First-principles data

Task: estimate the r2SCAN+rVV10 result for SrLaAuS3 (P2_1/m).
Answer: normalized first moment of the occupied S 3p projected density of states about the VBM -2.71 eV

Q: What does r²SCAN give for HfV8W3 (P3m1)?
A: The elastic modulus c11 is 343 GPa, the elastic modulus c12 is 161 GPa, the elastic modulus c13 is 175 GPa, the elastic modulus c33 is 298 GPa, the elastic modulus c44 is 85.0 GPa and the elastic modulus c14 is 2.4 GPa.

Task: estimate the r²SCAN result for Sr2NiRhGa4 (Amm2).
Answer: colour parameter L* 76, a* value 5, CIE b* 15 and CIE 1976 a,b chroma 16

Q: What does r²SCAN give for YRhBi (Pnma)?
A: The Drude plasma energy ħΩ_p is 3.56 eV, the r.m.s. Fermi speed is 4.73 ×10⁵ m/s, the ρ_0λ product is 19.4 ×10⁻¹⁶ Ω m², the smallest intraband plasma frequency is 3.05 eV, the largest principal value of ω_p is 4.13 eV and the ρλ product along the best axis is 14.3 ×10⁻¹⁶ Ω m².

Task: estimate the r²SCAN result for SrCa2Ga2Al2 (R-3m).
Answer: Drude plasma energy ħΩ_p 3.11 eV, r.m.s. Fermi speed 4.53 ×10⁵ m/s, ρ_0λ product 24.2 ×10⁻¹⁶ Ω m², smallest intraband plasma frequency 2.46 eV, largest principal value of ω_p 3.38 eV and ρλ product along the best axis 20.5 ×10⁻¹⁶ Ω m²

Task: estimate the r²SCAN result for Zr3Fe8Ir (R3m).
Answer: D(E_F) with spin-orbit interaction 0.71 per eV per atom and cohesive energy E_c including the spin-orbit interaction 5.22 eV per atom

Q: What does r²SCAN give for Cs2BaAs2O6 (C2/m)?
A: The electron density-of-states effective mass is 1.0 m₀, the effective density of states in the conduction band at room temperature is 2.6e+19 per cm³, the CB1–CB2 separation is 0.96 eV, the effective mass of a hole (m*_h) is 1.8 m₀, the density-of-states mass m_d* for holes is 4.1 m₀ and the effective density of states in the valence band at room temperature is 2.1e+20 per cm³.

Task: estimate the r²SCAN result for Ta4Rh5Zn (P4/mmm) (remark: metallic, and in good metals electrons carry most of the heat).
Answer: ratio of bulk to shear moduli (K/G) 2.97, longitudinal wave velocity 4.92 km/s, shear wave velocity 2.37 km/s, average sound velocity 2.67 km/s, Debye temperature 321 K and κ_min 0.88 W/m-K